Computed values

Q: What does r2SCAN+rVV10 give for Hf0.5Zr0.5O2:Ti (Pca2₁, Ti on 6.25% of cation sites) (epitaxially strained to the (001) plane of the polar phase at -3% biaxial strain, in its own lowest-energy orientation, single Hf15Zr15Ti2O64 SQS)?
A: The effective CN of Ti is 6.0, the mean interatomic distance from Ti to its bonded neighbors is 2.012 angstrom, the effective CN of Hf is 6.7, the mean interatomic distance from Hf to its bonded neighbors is 2.122 angstrom, the effective CN of Zr is 6.7 and the mean interatomic distance from Zr to its bonded neighbors is 2.135 angstrom.

Task: estimate the r2SCAN+rVV10 result for monoclinic (P21/c) HfO2 with Ti on 6.25% of the cation sites (clamped to the polar phase's (001) plane at +1% biaxial strain, in its own lowest orientation, one quasi-random Hf30Ti2O64 cell).
Answer: effective CN of Ti 5.8, mean interatomic distance from Ti to its bonded neighbors 2.020 angstrom, effective CN of Hf 6.8, mean interatomic distance from Hf to its bonded neighbors 2.132 angstrom, effective CN of O 3.4 and mean interatomic distance from O to its bonded neighbors 2.126 angstrom

Q: What does r2SCAN+rVV10 give for ZrO2:Ti (Pca2₁, Ti on 6.25% of cation sites) (epitaxially strained to the (001) plane of the polar phase at -2% biaxial strain, in its own lowest-energy orientation, single Zr30Ti2O64 SQS)?
A: The effective CN of Ti is 5.6, the mean interatomic distance from Ti to its bonded neighbors is 2.001 angstrom, the effective CN of Zr is 6.7, the mean interatomic distance from Zr to its bonded neighbors is 2.143 angstrom, the effective CN of O is 3.3 and the mean interatomic distance from O to its bonded neighbors is 2.130 angstrom.